[r2SCAN+rVV10] a-HfO2 with 6.7 F/nm², tricarbonyl(trimethylenemethane)ruthenium adsorbed on a full inhibitor layer of butanethiol (bound by BuSH + F* → C4H9S* + HF; 4.2 per nm²), 1.19 nm² cell (remark: one patch of a glass that a learned potential made; the slab has a lower form): shortest distance from the molecule's H to an inhibitor's H = 2.26 Å, height of the precursor's Ru above the undisturbed layer's top heavy atom = 0.5 Å, net Bader charge of the adsorbed molecule = -0.01 e
[transition-state theory on rev-vdW-DF2//r2SCAN+rVV10] bare Cu(111) slab, reaction AlHMe2 → AlHMe* + Me* (AlHMe2 = hydridodimethylaluminium) at a full inhibitor layer of aniline (bound by aniline → C6H6N* + ½ H2; 5.4 per nm²), 1.48 nm² cell, gas at 10 Pa (remark: not checked against measurements; an inhibitor lifts off the surface, over an unknown barrier; from a constrained structure, not a true saddle; includes a rearrangement of the surface; other bonds change too; the inhibitors move aside, over an unknown barrier; the product can fall back, so it assumes a further step that takes 1 s; the top may be a constrained point on the way into the layer; with estimated vibrations): log10 of the net rate per site in s⁻¹, ignoring competing reactions (150 °C) = -6.7, log10 of the net rate per site in s⁻¹, ignoring competing reactions (250 °C) = -7.7, log10 of the net rate per site in s⁻¹, ignoring competing reactions (350 °C) = -8.4
[rev-vdW-DF2//r2SCAN+rVV10] bare TiN(100), Mo(CO)6 adsorbed on a full inhibitor layer of HCOOH (bound by HCOOH → CHO2* + ½ H2; 5.6 per nm²), 1.78 nm² cell (remark: not checked against measurements; its electronic state is in doubt): molecular adsorption energy (negative if bound) = -0.24 eV
[transition-state theory on rev-vdW-DF2//r2SCAN+rVV10] a-SiO2 (4.1 OH/nm²), reaction O-H* + Mo(MeCp)(CO)2(NO) → O-Mo(CO)2(NO)* + MeCpH (Mo(MeCp)(CO)2(NO) = dicarbonyl(methylcyclopentadienyl)(nitrosyl)molybdenum) at a full inhibitor layer of (dimethylamino)trimethylsilane (bound by SiMe3(NMe2) + H* → SiC3H9* + C2H7N; 2.8 per nm²), less one molecule per cell,, 1.45 nm² cell, gas at 10 Pa (remark: not checked against measurements; from a constrained structure, not a true saddle; one patch of a glass that a learned potential made; the slab has a lower form; with estimated vibrations): Arrhenius activation energy of the reaction from the adsorbed state (250 °C) = 1.34 eV, log10 of the rate constant of the reaction from the adsorbed state in s⁻¹ (250 °C) = -0.1, log10 of the reaction probability per collision (250 °C) = -12.7